Computed values

Calculations on trigonal Ga$_2$SeS [P3m1] with an optimally tuned hybrid (PBE-based) yield a SR exact-exchange weight from optimal tuning of 33.3 % and a Wannier function spread (tuning orbital) of 4.42 Å². Calculations on α-NaFeO2-type HfSrN$_2$ [R$\bar{3}$m] with an optimally tuned hybrid (PBE-based) yield a SR exact-exchange weight from optimal tuning of 15.9 % and a Wannier function spread (tuning orbital) of 2.07 Å². Calculations on monoclinic HgAg$_4$Ge$_2$S$_7$ [Cc] with an optimally tuned hybrid (PBE-based) yield a SR exact-exchange weight from optimal tuning of 27.7 % and a Wannier function spread (tuning orbital) of 2.33 Å². Calculations on tetragonal BeZnGe$_2$N$_4$ [I$\bar{4}$] with an optimally tuned hybrid (PBE-based) yield a SR exact-exchange weight from optimal tuning of 21.9 % and a Wannier function spread (tuning orbital) of 1.46 Å². Calculations on monoclinic InMg$_2$AgSe$_4$ [Cm] with an optimally tuned hybrid (PBE-based) yield a SR exact-exchange weight from optimal tuning of 33.2 % and a Wannier function spread (tuning orbital) of 2.39 Å². With an optimally tuned hybrid (PBE-based), we obtain for benitoite-type BaSi$_4$O$_9$ a SR exact-exchange weight from optimal tuning of 35.7 % and a Wannier function spread (tuning orbital) of 0.82 Å². With an optimally tuned hybrid (PBE-based), we obtain for rhombohedral SnIn$_2$CdO$_6$ [R3] a SR exact-exchange weight from optimal tuning of 22.5 % and a Wannier function spread (tuning orbital) of 1.09 Å². Calculations on tetragonal W$_2$Cs$_3$N$_5$ [I4$_1$] with an optimally tuned hybrid (PBE-based) yield a SR exact-exchange weight from optimal tuning of 16.1 % and a Wannier function spread (tuning orbital) of 2.29 Å². With an optimally tuned hybrid (PBE-based), we obtain for orthorhombic Al$_2$GaN$_3$ [Cmc2$_1$] a SR exact-exchange weight from optimal tuning of 27.1 % and a Wannier function spread (tuning orbital) of 1.29 Å². Calculations on Tl2HgSnSe4 [I-42m] with an optimally tuned hybrid (PBE-based) yield a SR exact-exchange weight from optimal tuning of 25.4 % and a Wannier function spread (tuning orbital) of 3.25 Å². Calculations on 2H delafossite GaCuO$_2$ with an optimally tuned hybrid (PBE-based) yield a SR exact-exchange weight from optimal tuning of 27.2 % and a Wannier function spread (tuning orbital) of 0.73 Å². Calculations on HfSi2O6 [C2/c] with an optimally tuned hybrid (PBE-based) yield a SR exact-exchange weight from optimal tuning of 34.3 % and a Wannier function spread (tuning orbital) of 0.94 Å².